Calculated properties

With MACE-MPA-0 (machine-learned potential), we obtain for MgGaAlSeSTe2 in P1 (+0.5% biaxial strain in the (010) plane) an E(ε) − E(0) of 0.288 meV atom⁻¹ and a ⟨σ∥⟩ (tension positive) of 0.317 GPa.

Calculations on Sr₂MgSb₂ in Cmc2₁ with AM05 (remark: without LO-TO splitting) yield a top zone-centre optical mode of 256 1/cm.

Calculations on Fe3PbSn2 in P6/mmm with WC (remark: not the ground state) yield a density of states within about 0.2 eV of the Fermi energy of 0.733 states/eV per atom, a spin polarization near EF of -19.16 % and a maximum local spin moment of 2.212 μB.

Calculations on Ge₂MgS₂Te in P3m1 with PBEsol yield a softest optical mode frequency at q = 0 (negative if unstable) of 54.00 1/cm.

With r²SCAN, we obtain for tetragonal molybdenum dioxide (+2.4% shear strain between [110] and [001]) a density of states within about 0.2 eV of the Fermi energy of 0.209 states/eV per atom, a spin polarization near EF of 100 %, a maximum local spin moment of 1.367 μB, an E(ε) − E(0) of 2.144 meV atom⁻¹ and a shearing stress of 2.508 GPa.

Calculations on HfTiTa₄ in F4̄3m with PBEsol (remark: without LO-TO splitting) yield a top zone-centre optical mode of 249 1/cm.

With HSEsol, we obtain for Ta₂NbRu₆Pt₃ in C2/m (at 4 GPa) a volume per atom of 14.1 Å³/atom.

With PET-OMAD-S (machine-learned potential), we obtain for PtAg₃ in Pm3̄m (remark: without LO-TO splitting) a top zone-centre optical mode of 188 1/cm.

Calculations on Mg₂Zn₃Se₃TeS in Cm with PBEsol (remark: doubtful) yield a total (electronic + ionic) dielectric constant of 9.3.

Calculations on Sr₂ZnGa₃Al₄ in P4̄m2 with r²SCAN yield a volume per atom of 21.0 Å³/atom.

Measurements on unstrained SiC (cubic, F-43m) find a smallest direct gap of 6.0 eV (300 K). Calculations on moissanite-6H (silicon carbide) (+3% biaxial strain in the (11-20) plane, other dimensions held) with DD-RSH-CAM yield a computed direct band gap of 4.225 eV.

With LDA, we obtain for MgBeGe₂As₄ in I4̄ a computed band-gap energy of 0.50 eV.

With TM, we obtain for SrYZn₂Ga₂ in P3̄m1 (remark: doubtful: the cell isn't fully relaxed) a volume per atom of 21.6 Å³/atom.

With SOGGA, we obtain for MgPt2In in P4/mmm (remark: doubtful) a Fermi-surface average of vF of 9.482 10⁵ m/s.

With HSE06, we obtain for Pd₇Zn in I4/mmm a density of states within about 0.2 eV of the Fermi energy of 0.844 states/eV per atom.

Experimentally, RbLuO2 (R-3m) has a density of 7.6 g/cm³. With r²SCAN, we obtain for RbLuO₂ in P6₃/mmc a lattice parameter a of 3.399 Å, a cell length c of 12.96 Å, a volumetric mass density of 7.492 g/cm³ and a mean nearest-neighbour (NN) spacing of 2.418 Å.

With HSE06, we obtain for HfTaNbCu in F-43m a density of states within about 0.2 eV of the Fermi energy of 0.660 states/eV per atom, a Fermi-surface average of vF of 4.266 10⁵ m/s, a Voigt–Reuss–Hill shear modulus of 57.73 GPa, a Young's modulus (Voigt–Reuss–Hill average) of 154.3 GPa, a single-crystal elastic constant C11 of 210.3 GPa and a single-crystal elastic constant C12 of 130.4 GPa.

Calculations on La3O4I in P4/mmm (on the lattice of La3O4At) with r²SCAN yield a mean nearest-neighbour (NN) spacing of 2.534 Å and a ⟨d⟩ from the I site to its 20 NNs of 3.999 Å.

With optB88-vdW, we obtain for CsCaP in P4/nmm (-0.5% biaxial strain in the (001) plane) a computed direct band gap of 1.967 eV.

Calculations on Pb3SrNb2O9 in P-3m1 with r2SCAN+rVV10 yield a computed band-gap energy of 3.03 eV.

With MACE-MPA-0+D3(BJ) (machine-learned potential), we obtain for Rb₂SrCd₂O₄ in C2/m (remark: without LO-TO splitting) a top zone-centre optical mode of 449 1/cm.

With optB88-vdW, we obtain for SrMg₂BiSb in Cmcm a highest phonon frequency at q = 0 for the cell used in the calculation of 311.2 1/cm.

Calculations on Na₂In₂TeSe₃ in C2 with PBEsol yield a softest optical mode frequency at q = 0 (negative if unstable) of 38.35 1/cm.

Calculations on HfWVN₃ in Imm2 with PBEsol+DMFT yield a max. long-lived d moment (PM state) of 0.446 μB, an instantaneous d-shell moment (maximum over sites) of 1.832 μB and an effective mass enhancement of 1.398.

With PET-MAD-S 1.6 (machine-learned potential), we obtain for cubic boron antimonide a volume per atom of 18.1 Å³/atom.

Calculations on In₄NAs₃ in P3m1 with GFN1-xTB (tight binding) (remark: without LO-TO splitting) yield a top zone-centre optical mode of 426 1/cm.

With r²SCAN, we obtain for Mg₂Pb₂Se₃Te in Cm a volume per atom of 27.0 Å³/atom.

With PBEsol, we obtain for AlYSn₂ in I4/mmm a Debye temperature from elastic constants of 273.6 K.

Calculations on HgIn₂TeSe₃ in Cm with AM05 yield a mixing energy relative to HgIn₂Se₄ and HgIn₂Te₄ in the P4̄2m structure of 3.256 meV atom⁻¹.

Calculations on ZrTiSi in I4/mmm with PET-OMat-S (machine-learned potential) yield an incompressibility of 125 GPa.

With HSE06, we obtain for Rb₂NaCdF₆ in Fm3̄m a computed band-gap energy of 0.00 eV.

With LC-ωPBE, we obtain for Mg2Sc2MoWO8 in C2/m (remark: not the ground state) a computed band-gap energy of 7.61 eV.